{"compound": "SiO₂ (amorphous, low density)", "system": "one CO molecule, static, min.-energy site, 1 cell, d(center–nearest atom) = 3.34 Å in pristine glass, min. contact d(C···O) = 3.10 Å", "method": "r2SCAN+rVV10", "remark": "the glass is a bond-switching model", "highest harmonic eigenfrequency of the guest with the glass immobilised [1/cm]": 2190, "2nd highest harmonic eigenfrequency of the guest with the glass immobilised [1/cm]": 150, "3rd highest harmonic vibrational wavenumber of the guest in the rigid glass [1/cm]": 100, "4th highest harmonic frequency of the guest (host atoms fixed) [1/cm]": 50, "5th highest harmonic frequency of the guest (host atoms fixed) [1/cm]": 40, "6th highest harmonic frequency of the guest (host atoms fixed) [1/cm]": 30}
{"compound": "non-crystalline SiBCN with 8 atom % H (represented by Si₂₈B₂₄N₅₄C₈H₁₀)", "system": "one CH4 molecule, at one cell's bottleneck, in a ring of 5 Si, 3 B, 2 C and 6 N atoms, centred 1.58 Å from the nearest atom of the undisturbed glass, closest contact H to B 1.81 Å, at the transition state", "method": "r2SCAN+rVV10", "remark": "the glass is a bond-switching model; for the intact gas, which may also react with the glass", "7th highest harmonic frequency of the guest (host atoms fixed) [1/cm]": 1360, "8th highest harmonic frequency of the guest (host atoms fixed) [1/cm]": 1320, "9th highest harmonic frequency of the guest (host atoms fixed) [1/cm]": 1300, "10th highest harmonic frequency of the guest (host atoms fixed) [1/cm]": 590, "11th highest harmonic frequency of the guest (host atoms fixed) [1/cm]": 500, "12th highest harmonic frequency of the guest (host atoms fixed) [1/cm]": 410}
{"compound": "fluorosilicate glass (SiOF) with 7% F (modelled as Si36F8O68)", "system": "one H2O molecule, at one cell's bottleneck, in a ring of 8 Si and 8 O atoms, centred 2.32 Å from the nearest atom of the undisturbed glass, closest contact H to O 1.85 Å, at the transition state", "method": "r2SCAN+rVV10", "remark": "the glass is a bond-switching model", "highest harmonic eigenfrequency of the guest with the glass immobilised [1/cm]": 3860, "2nd highest harmonic eigenfrequency of the guest with the glass immobilised [1/cm]": 3740, "3rd highest harmonic vibrational wavenumber of the guest in the rigid glass [1/cm]": 1600, "4th highest harmonic frequency of the guest (host atoms fixed) [1/cm]": 510, "5th highest harmonic frequency of the guest (host atoms fixed) [1/cm]": 320, "6th highest harmonic frequency of the guest (host atoms fixed) [1/cm]": 270}
{"compound": "a-SiN:H ([H] = 20 at.%, cell composition Si₄₄N₆₂H₂₆)", "system": "one H2O molecule, static, min.-energy site, 1 cell, d(center–nearest atom) = 2.12 Å in pristine glass, min. contact d(H···N) = 1.88 Å", "method": "r2SCAN+rVV10", "remark": "the glass is a bond-switching model; for the intact gas, which may also react with the glass", "highest harmonic eigenfrequency of the guest with the glass immobilised [1/cm]": 3780, "2nd highest harmonic eigenfrequency of the guest with the glass immobilised [1/cm]": 3380, "3rd highest harmonic vibrational wavenumber of the guest in the rigid glass [1/cm]": 1610, "4th highest harmonic frequency of the guest (host atoms fixed) [1/cm]": 750, "5th highest harmonic frequency of the guest (host atoms fixed) [1/cm]": 510, "6th highest harmonic frequency of the guest (host atoms fixed) [1/cm]": 340}
{"compound": "amorphous Zr₂Al₂O₇ network", "system": "one H2O molecule, static, min.-energy site, 1 cell, d(center–nearest atom) = 1.09 Å in pristine glass, min. contact d(H···O) = 1.35 Å", "method": "r2SCAN+rVV10", "remark": "a learned potential made the glass; bonds of the glass change; for the intact gas, which may also react with the glass", "highest harmonic eigenfrequency of the guest with the glass immobilised [1/cm]": 2810, "2nd highest harmonic eigenfrequency of the guest with the glass immobilised [1/cm]": 2260, "3rd highest harmonic vibrational wavenumber of the guest in the rigid glass [1/cm]": 1640, "4th highest harmonic frequency of the guest (host atoms fixed) [1/cm]": 1180, "5th highest harmonic frequency of the guest (host atoms fixed) [1/cm]": 1060, "6th highest harmonic frequency of the guest (host atoms fixed) [1/cm]": 880}
{"compound": "amorphous SiCN:H dielectric whose H atomic fraction is 39% (represented by Si₃₆N₂₂C₂₈H₅₄)", "system": "one N2 molecule, at the TS, bottleneck of one cell, d(center–nearest atom) = 1.94 Å in the unperturbed host, guest–host d_min = 2.20 Å for N···H", "method": "r2SCAN+rVV10", "remark": "the glass is a bond-switching model; a lower path may be missing", "highest harmonic eigenfrequency of the guest with the glass immobilised [1/cm]": 2480, "2nd highest harmonic eigenfrequency of the guest with the glass immobilised [1/cm]": 220, "3rd highest harmonic vibrational wavenumber of the guest in the rigid glass [1/cm]": 180, "4th highest harmonic frequency of the guest (host atoms fixed) [1/cm]": 170, "5th highest harmonic frequency of the guest (host atoms fixed) [1/cm]": 140}
{"compound": "amorphous SiCN:H dielectric whose H atomic fraction is 21% (represented by Si₄₆N₃₂C₂₆H₂₈)", "system": "one CO2 molecule, static, min.-energy site, 1 cell, d(center–nearest atom) = 2.38 Å in pristine glass, min. contact d(O···H) = 2.24 Å", "method": "r2SCAN+rVV10", "remark": "the glass is a bond-switching model; for the intact gas, which may also react with the glass", "7th highest harmonic frequency of the guest (host atoms fixed) [1/cm]": 90, "8th highest harmonic frequency of the guest (host atoms fixed) [1/cm]": 80, "9th highest harmonic frequency of the guest (host atoms fixed) [1/cm]": 40}
{"compound": "amorphous porous organosilicate (SiCOH) with a 2:3 molar ratio of methyl groups to silicon (Si₂₇C₁₈O₄₅H₅₄ structural model)", "system": "one CH4 molecule, saddle point at one cell's diffusion bottleneck, centred 3.16 Å from the closest atom of the pristine glass, with a shortest contact of 2.90 Å (H–H)", "method": "r2SCAN+rVV10", "remark": "the glass is a bond-switching model", "highest harmonic eigenfrequency of the guest with the glass immobilised [1/cm]": 3140, "2nd highest harmonic eigenfrequency of the guest with the glass immobilised [1/cm]": 3130, "3rd highest harmonic vibrational wavenumber of the guest in the rigid glass [1/cm]": 3130, "4th highest harmonic frequency of the guest (host atoms fixed) [1/cm]": 3010, "5th highest harmonic frequency of the guest (host atoms fixed) [1/cm]": 1550, "6th highest harmonic frequency of the guest (host atoms fixed) [1/cm]": 1550}
{"compound": "borophosphosilicate glass (BPSG) with 3 B and 2 P atoms per 14 Si atoms (Si₂₈B₆P₄O₇₅ cell)", "system": "one H2 molecule, static, min.-energy site, 1 cell, d(center–nearest atom) = 2.75 Å in pristine glass, min. contact d(H···O) = 2.51 Å", "method": "r2SCAN+rVV10", "remark": "the glass is a bond-switching model", "highest harmonic eigenfrequency of the guest with the glass immobilised [1/cm]": 4310, "2nd highest harmonic eigenfrequency of the guest with the glass immobilised [1/cm]": 420, "3rd highest harmonic vibrational wavenumber of the guest in the rigid glass [1/cm]": 320, "4th highest harmonic frequency of the guest (host atoms fixed) [1/cm]": 310, "5th highest harmonic frequency of the guest (host atoms fixed) [1/cm]": 170}
{"compound": "hydrogenated amorphous carbon with 36 atomic percent hydrogen (simulated as C₉₆H₅₄)", "system": "one CH4 molecule, at rest in the deepest energy well of a single cell, centered 2.25 Å from the closest atom of the undisturbed matrix, with a closest H–H contact of 1.80 Å", "method": "r2SCAN+rVV10", "remark": "the glass is a bond-switching model", "13th highest harmonic frequency of the guest (host atoms fixed) [1/cm]": 220, "14th highest harmonic frequency of the guest (host atoms fixed) [1/cm]": 180, "15th highest harmonic frequency of the guest (host atoms fixed) [1/cm]": 150}
{"compound": "amorphous SiO2 with one OH group to six Si (modelled as Si36O75H6)", "system": "one triplet O2 molecule, at one cell's lowest site, centred 2.93 Å from the nearest atom of the undisturbed glass, closest contact O to H 2.77 Å, at rest", "method": "r2SCAN+rVV10", "remark": "the glass is a bond-switching model; the search can miss sites where the gas takes an electron or reacts", "highest harmonic eigenfrequency of the guest with the glass immobilised [1/cm]": 1630, "2nd highest harmonic eigenfrequency of the guest with the glass immobilised [1/cm]": 120, "3rd highest harmonic vibrational wavenumber of the guest in the rigid glass [1/cm]": 110, "4th highest harmonic frequency of the guest (host atoms fixed) [1/cm]": 90, "5th highest harmonic frequency of the guest (host atoms fixed) [1/cm]": 80, "6th highest harmonic frequency of the guest (host atoms fixed) [1/cm]": 70}
{"compound": "amorphous Al₂SiO₅ network", "system": "one N2 molecule, diffusion-path bottleneck for a single cell, surrounding ring of 4 Al, 2 Si and 6 O, nearest atom of the undisturbed glass 1.95 Å from the centre, closest gas–glass pair N–O at 2.46 Å, evaluated at the transition state", "method": "r2SCAN+rVV10", "remark": "a learned potential made the glass; bonds of the glass change", "highest harmonic eigenfrequency of the guest with the glass immobilised [1/cm]": 2470, "2nd highest harmonic eigenfrequency of the guest with the glass immobilised [1/cm]": 330, "3rd highest harmonic vibrational wavenumber of the guest in the rigid glass [1/cm]": 260, "4th highest harmonic frequency of the guest (host atoms fixed) [1/cm]": 250, "5th highest harmonic frequency of the guest (host atoms fixed) [1/cm]": 200}
{"compound": "amorphous ZrO₂ network", "system": "one Ne atom, at the top of the barrier for crossing a ring of 4 Zr and 4 O at one periodic cell's bottleneck, centred 1.56 Å from the nearest atom of the undisturbed structure, closest gas–glass contact Ne–O 2.07 Å", "method": "r2SCAN+rVV10", "remark": "a learned potential made the glass", "highest harmonic eigenfrequency of the guest with the glass immobilised [1/cm]": 510, "2nd highest harmonic eigenfrequency of the guest with the glass immobilised [1/cm]": 250}
{"compound": "amorphous SiOCN with 11% H (modelled as Si40O40N18C10H14)", "system": "one N2 molecule, at one cell's bottleneck, in a ring of 10 Si, 2 C, 2 N and 6 O atoms, centred 2.19 Å from the nearest atom of the undisturbed glass, closest contact N to H 2.31 Å, at the transition state", "method": "r2SCAN+rVV10", "remark": "the glass is a bond-switching model; for the intact gas, which may also react with the glass", "highest harmonic eigenfrequency of the guest with the glass immobilised [1/cm]": 2480, "2nd highest harmonic eigenfrequency of the guest with the glass immobilised [1/cm]": 290, "3rd highest harmonic vibrational wavenumber of the guest in the rigid glass [1/cm]": 250, "4th highest harmonic frequency of the guest (host atoms fixed) [1/cm]": 210, "5th highest harmonic frequency of the guest (host atoms fixed) [1/cm]": 160}
{"compound": "phosphosilicate glass (P/Si molar ratio 0.125, simulated as Si₃₂P₄O₇₄)", "system": "one N2 molecule, static, min.-energy site, 1 cell, d(center–nearest atom) = 2.99 Å in pristine glass, min. contact d(N···O) = 2.92 Å", "method": "r2SCAN+rVV10", "remark": "the glass is a bond-switching model", "highest harmonic eigenfrequency of the guest with the glass immobilised [1/cm]": 2490, "2nd highest harmonic eigenfrequency of the guest with the glass immobilised [1/cm]": 140, "3rd highest harmonic vibrational wavenumber of the guest in the rigid glass [1/cm]": 100, "4th highest harmonic frequency of the guest (host atoms fixed) [1/cm]": 80, "5th highest harmonic frequency of the guest (host atoms fixed) [1/cm]": 50, "6th highest harmonic frequency of the guest (host atoms fixed) [1/cm]": 40}
{"compound": "OSG (SiCOH) with a Si-CH₂-Si to Si-O-Si ratio of 1:3 (Si₃₂C₁₆O₄₈H₃₂ cell)", "system": "one Cl2 molecule, static, min.-energy site, 1 cell, d(center–nearest atom) = 2.44 Å in pristine glass, min. contact d(Cl···H) = 2.62 Å", "method": "r2SCAN+rVV10", "remark": "the glass is a bond-switching model; for the intact gas, which may also react with the glass", "highest harmonic eigenfrequency of the guest with the glass immobilised [1/cm]": 520, "2nd highest harmonic eigenfrequency of the guest with the glass immobilised [1/cm]": 130, "3rd highest harmonic vibrational wavenumber of the guest in the rigid glass [1/cm]": 120, "4th highest harmonic frequency of the guest (host atoms fixed) [1/cm]": 80, "5th highest harmonic frequency of the guest (host atoms fixed) [1/cm]": 70, "6th highest harmonic frequency of the guest (host atoms fixed) [1/cm]": 40}